Calculated properties

Compound & System & Method & Remark & Result \\
\hline
the gas-phase silylation ZrCl4 + SiH2Cl2 → Zr(SiHCl2)Cl3 + HCl & - & CCSD(T)//ωB97X-D3(BJ) & not checked against measurements & enthalpy of reaction at 298 K 190.2 kJ mol⁻¹ \\
gas-phase protolysis Rh(MeCp)(chd) + HCl → Rh(chd)Cl + MeCpH & MeCpH: 1-methylcyclopentadiene, chd: 1,3-cyclohexadiene & PW6B95-D3(BJ)//ωB97X-D3(BJ) & the same calculation in ωB97M-V missed its lab check on transition metals' reaction enthalpies & enthalpy of reaction at 298 K 87.4 kJ mol⁻¹ \\
gas-phase reaction Sn(dmamp)2 + HF → SnF(dmamp) + Hdmamp & dmamp: 1-dimethylamino-2-methyl-2-propoxo & PBE0-D3(BJ) & not checked against measurements & reaction enthalpy at 298 K -21.2 kJ mol⁻¹; entropy of reaction at 298 K and 1 bar 65 J/(mol K) \\
gas-phase reaction MoOBr3 → MoOBr2 + Br & - & CCSD(T)//PBE0-D3(BJ) & not checked against measurements & reaction enthalpy at 298 K 261.5 kJ mol⁻¹ \\
gas-phase formation of SiCl(CH$_3$)$_3$ and SiH$_2$ClCH$_3$ from Si(CH$_3$)$_4$ and SiH$_2$Cl$_2$ via ligand exchange & - & PW6B95-D3(BJ)//ωB97X-D3(BJ) & not checked against measurements & enthalpy of reaction at 298 K -26.8 kJ mol⁻¹ \\
the gas-phase reaction SiPh(OMe)3 + NH3 → SiPh(NH2)(OMe)2 + MeOH & - & ωB97M-V//PBE0-D3(BJ) in PySCF & not checked against measurements & reaction enthalpy at 298 K 45.9 kJ mol⁻¹ \\
the gas-phase reaction cyclo[CH(CH2CH3)CH2CH2CH2CH2CH2] → cyclo[CH(CH2)CH2CH2CH2CH2CH2] + CH3 & - & rev-vdW-DF2//PBE0-D3(BJ) & not checked against measurements & reaction enthalpy at 298 K 365.3 kJ mol⁻¹ \\
gas-phase reaction BCl2(NEtMe) → BCl2(NHMe) + C2H4 & - & ωB97M(2)//PBE0-D3(BJ) & not checked against measurements & reaction enthalpy at 298 K 82.3 kJ mol⁻¹ \\
gas-phase reaction Si(CH3)2(N(CH3)2)2 + Si(OH)2(OSiH3)2 → Si(CH3)2(N(CH3)2)(OSi(OH)(OSiH3)2) + HN(CH3)2 & second reactant: a molecular model of a geminal silanol; surface modeled: silica & PW6B95-D3(BJ)//ωB97X-D3(BJ) & not checked against measurements & enthalpy of reaction at 298 K -84.1 kJ mol⁻¹ \\
gas-phase reaction Al(acac)(CH3)2 → Al(CH3C(O)CHC(CH2)O)(CH3) + CH4 & acac: acetylacetonate & RPBE//PBE0-D3(BJ) & the same calculation in ωB97M-V missed its lab check & reaction enthalpy at 298 K 79.0 kJ mol⁻¹ \\
the gas-phase reaction cyclo[CH2CH2CH2CH2CH2CH2CHCH] → cyclo[CH2CH2CH2CHCH2CH2CHCH] + H & - & rev-vdW-DF2//PBE0-D3(BJ) & not checked against measurements & reaction enthalpy at 298 K 378.2 kJ mol⁻¹ \\
gas-phase ligand exchange MoH2Cp2 + AlCl3 → MoHCp2Cl + AlHCl2 & - & PBE0-D3(BJ)//ωB97X-D3(BJ) & not checked against measurements & enthalpy of reaction at 298 K 84.6 kJ mol⁻¹ \\
gas-phase reaction PtMe2(cod) + SiH4 → PtHMe(cod) + SiH3Me & cod: 1,5-cyclooctadiene & ωB97M(2)//PBE0-D3(BJ) & not checked against measurements & reaction enthalpy at 298 K -29.4 kJ mol⁻¹ \\
gas-phase reaction ZnH(OH) → Zn + H2O & - & PBE0-D3(BJ) & not checked against measurements & reaction enthalpy at 298 K 25.6 kJ mol⁻¹; entropy of reaction at 298 K and 1 bar 99 J/(mol K) \\
gas-phase reaction P(OiPr)3 → P(OH)(OiPr)2 + propene & - & r2SCAN-D4//PBE0-D3(BJ) & not checked against measurements & reaction enthalpy at 298 K 70.9 kJ mol⁻¹ \\
gas-phase reaction Ge2H6 + HF → GeH2(GeH3)F + H2 & - & CCSD(T)//PBE0-D3(BJ) & - & reaction enthalpy at 298 K -30.3 kJ mol⁻¹ \\
gas-phase reaction Ti(nPr)Cl3 → TiHCl3 + propene & - & ωB97M-V//PBE0-D3(BJ) & not checked against measurements & reaction enthalpy at 298 K 134.4 kJ mol⁻¹; free energy change ΔG for the reaction at 298 K, 1 bar 86 kJ mol⁻¹; free energy change ΔG for the reaction at 500 K, 1 bar 50 kJ mol⁻¹; free energy change ΔG for the reaction at 700 K, 1 bar 15 kJ mol⁻¹ \\
gas-phase reaction Al(CH3CH(CH2)CH3)Cl2 → AlCl2 + CH3CH(CH2)CH3 & - & PBE0-D3(BJ) & not checked against measurements & reaction enthalpy at 298 K 319.3 kJ mol⁻¹; entropy of reaction at 298 K and 1 bar 180 J/(mol K) \\
the gas-phase reaction RuCp(allyl)(CO) + NH3 → RuCp(NH2)(CO) + propene & - & r2SCAN-D4//PBE0-D3(BJ) & not checked against measurements & reaction enthalpy at 298 K 89.7 kJ mol⁻¹ \\
gas-phase formation of Ti(NH$_2$NH)Cl$_3$ and HCl from TiCl$_4$ and N$_2$H$_4$ by protonolysis & - & PBE0-D3(BJ)//ωB97X-D3(BJ) & the same calculation in ωB97M-V missed its lab check on transition metals' reaction enthalpies & enthalpy of reaction at 298 K 0.6 kJ mol⁻¹ \\
the gas-phase reaction TeH(iBu) → TeH2 + Me2C=CH2 & - & PBE0-D3(BJ) & not checked against measurements & reaction enthalpy at 298 K 84.4 kJ mol⁻¹; entropy of reaction at 298 K and 1 bar 150 J/(mol K) \\
homogeneous gas-phase silylation step SnCl$_4$ + SiH$_2$Cl$_2$ → Sn(SiHCl$_2$)Cl$_3$ + HCl & - & PW6B95-D3(BJ)//ωB97X-D3(BJ) & not checked against measurements & enthalpy of reaction at 298 K 43.4 kJ mol⁻¹ \\
homogeneous gas-phase silylation step IrH(CO)$_4$ + Si$_2$H$_6$ → Ir(SiH$_3$)(CO)$_4$ + SiH$_4$ & - & PBE0-D3(BJ)//ωB97X-D3(BJ) & not checked against measurements & enthalpy of reaction at 298 K -31.9 kJ mol⁻¹ \\
gas-phase silylation Al(CH3CH(CH3)O)(CH3)2 + SiH4 → Al(CH3CH(CH3)O)(SiH3)(CH3) + CH4 & - & PBE0-D3(BJ)//ωB97X-D3(BJ) & not checked against measurements & enthalpy of reaction at 298 K -12.3 kJ mol⁻¹ \\